- BiNiO(AsO4) (P21/c, #14): r²SCAN+U max. atomic moment 1.71 μB, Js 0.00 T, lowest energy among non-FM spin configurations, referenced to FM -4 meV per magnetic atom
- MgNi4O5(O2)2 (P2/c): r2SCAN max. atomic moment 1.62 μB, Js 0.00 T, lowest energy among non-FM spin configurations, referenced to FM -9 meV per magnetic atom
- Y6Co2In (Immm, #71): r²SCAN+rVV10 max. atomic moment 1.19 μB, Js 0.02 T, unsigned degree of spin polarisation at EF 3 %, lowest energy among non-FM spin configurations, referenced to FM 4 meV per magnetic atom
- La12Ag3MgGe4S28 (P3, #143): r²SCANh (remark: the magnetic order is undecided) max. atomic moment 0.16 μB, Js 0.01 T
- Ag7Cd4SnGe4S16 (P1, #1): r²SCANh max. atomic moment 0.15 μB, Js 0.00 T, lowest energy among non-FM spin configurations, referenced to FM -4 meV per magnetic atom
- In7V8SbO28 (C2, #5): r²SCAN+U (remark: the magnetic order is undecided) max. atomic moment 1.34 μB, Js 0.00 T, lowest energy among non-FM spin configurations, referenced to FM -5 meV per magnetic atom
- Ti5Co2Zn4 (Pbam): r2SCAN (remark: the magnetic order is undecided) max. atomic moment 0.78 μB, Js 0.00 T, unsigned degree of spin polarisation at EF 0.00 %, lowest energy among non-FM spin configurations, referenced to FM -7 meV per magnetic atom
- Bi2IrO6 (P42/mnm, #136): r2SCAN max. atomic moment 0.60 μB, Js 0.00 T, unsigned degree of spin polarisation at EF 0.00 %, lowest energy among non-FM spin configurations, referenced to FM -20 meV per magnetic atom
- Dy2MnIr3 (P63/mmc, #194): r2SCAN (remark: 4f moments left out) max. atomic moment 3.47 μB, Js 0.00 T, unsigned degree of spin polarisation at EF 0.00 %, lowest energy among non-FM spin configurations, referenced to FM -85 meV per magnetic atom
- CaThMn4Ge4 (Cmmm, #65): r2SCAN max. atomic moment 3.61 μB, Js 0.00 T, unsigned degree of spin polarisation at EF 0.00 %, lowest energy among non-FM spin configurations, referenced to FM -109 meV per magnetic atom
- Ruddlesden-Popper Sr3Fe2O6 (I4/mmm, #139): r²SCAN+U max. atomic moment 3.73 μB, Js 0.00 T, lowest energy among non-FM spin configurations, referenced to FM -203 meV per magnetic atom
- Sc2VRe3 (R-3m, #166): r2SCAN (remark: the magnetic order is undecided) max. atomic moment 0.21 μB, Js 0.02 T, unsigned degree of spin polarisation at EF 4 %, lowest energy among non-FM spin configurations, referenced to FM 2 meV per magnetic atom
- CuV2S4 (P3m1, #156): r²SCAN+rVV10 max. atomic moment 0.69 μB, Js 0.00 T, unsigned degree of spin polarisation at EF 0.00 %, lowest energy among non-FM spin configurations, referenced to FM -16 meV per magnetic atom
- ZrFe5Si3 (Pnma, #62): r2SCAN max. atomic moment 2.52 μB, Js 0.33 T, unsigned degree of spin polarisation at EF 4 %, lowest energy among non-FM spin configurations, referenced to FM -18 meV per magnetic atom
- Ba24Zr5VO36 (P-1, #2): r2SCAN (remark: the magnetic order is undecided) max. atomic moment 0.77 μB, Js 0.01 T, lowest energy among non-FM spin configurations, referenced to FM 0.0 meV per magnetic atom
- In31OsTe16S32 (Cm, #8): r²SCAN+rVV10 (remark: the magnetic order is undecided) max. atomic moment 0.39 μB, Js 0.00 T, lowest energy among non-FM spin configurations, referenced to FM 0.0 meV per magnetic atom
- CaY3 (P-6m2, #187): r²SCAN+rVV10 (remark: the magnetic order is undecided) max. atomic moment 0.33 μB, Js 0.02 T, unsigned degree of spin polarisation at EF 21 %, lowest energy among non-FM spin configurations, referenced to FM -8 meV per magnetic atom
- Co2PS3 (P21, #4): r2SCAN max. atomic moment 0.89 μB, Js 0.14 T, unsigned degree of spin polarisation at EF 100 %, lowest energy among non-FM spin configurations, referenced to FM 15 meV per magnetic atom
- L21 GdAu2In: r2SCAN (remark: the magnetic order is undecided) max. atomic moment 7.08 μB, Js 0.00 T, unsigned degree of spin polarisation at EF 0.00 %, lowest energy among non-FM spin configurations, referenced to FM -2 meV per magnetic atom
- Nb7Ni6 (R-3m, #166): r2SCAN (remark: the magnetic order is undecided) max. atomic moment 0.19 μB, Js 0.08 T, unsigned degree of spin polarisation at EF 19 %, lowest energy among non-FM spin configurations, referenced to FM 0.0 meV per magnetic atom
- MnGa2 (P4/mmm, #123): r²SCAN+rVV10 max. atomic moment 2.47 μB, Js 0.00 T, unsigned degree of spin polarisation at EF 0.00 %, lowest energy among non-FM spin configurations, referenced to FM -29 meV per magnetic atom
- Y12Co5Hg (Immm): r2SCAN max. atomic moment 1.53 μB, Js 0.00 T, unsigned degree of spin polarisation at EF 0.00 %, lowest energy among non-FM spin configurations, referenced to FM -30 meV per magnetic atom
- ScNi3Ge2 (C2/m, #12): r2SCAN (remark: the magnetic order is undecided) max. atomic moment 0.23 μB, Js 0.04 T, unsigned degree of spin polarisation at EF 5 %, lowest energy among non-FM spin configurations, referenced to FM 0.0 meV per magnetic atom
- Gd3Si2O8Br (Pnma): r2SCAN max. atomic moment 6.88 μB, Js 0.00 T, lowest energy among non-FM spin configurations, referenced to FM -2 meV per magnetic atom
- CrZr31N32 (Pm-3m, #221): r2SCAN (remark: the magnetic order is undecided) max. atomic moment 2.39 μB, Js 0.00 T, unsigned degree of spin polarisation at EF 0.00 %
- K3Ca2RuO6 (C2/m, #12): r2SCAN max. atomic moment 1.67 μB, Js 0.00 T, lowest energy among non-FM spin configurations, referenced to FM -7 meV per magnetic atom
- VSe5 (Cmcm, #63): r²SCAN+rVV10 max. atomic moment 1.22 μB, Js 0.00 T, unsigned degree of spin polarisation at EF 0.00 %, lowest energy among non-FM spin configurations, referenced to FM -9 meV per magnetic atom
- CuCdF4 (I4/mcm, #140): r²SCAN+rVV10 (remark: the magnetic order is undecided) max. atomic moment 0.76 μB, Js 0.16 T, lowest energy among non-FM spin configurations, referenced to FM 0.0 meV per magnetic atom
- In18TiMo2O36 (P1): r2SCAN (remark: the magnetic order is undecided) max. atomic moment 0.64 μB, Js 0.03 T, lowest energy among non-FM spin configurations, referenced to FM 0.0 meV per magnetic atom
- Li3Ni4CrO8 (C2/m, #12): r2SCAN max. atomic moment 2.11 μB, Js 0.42 T, unsigned degree of spin polarisation at EF 100 %, lowest energy among non-FM spin configurations, referenced to FM -52 meV per magnetic atom
- Zr15NbO32 (I222, #23): r2SCAN (remark: the magnetic order is undecided) max. atomic moment 0.47 μB, Js 0.02 T, lowest energy among non-FM spin configurations, referenced to FM 0.0 meV per magnetic atom
- Cu6CoO8 (Fm-3m): r2SCAN max. atomic moment 2.41 μB, Js 0.06 T, unsigned degree of spin polarisation at EF 28 %, lowest energy among non-FM spin configurations, referenced to FM 101 meV per magnetic atom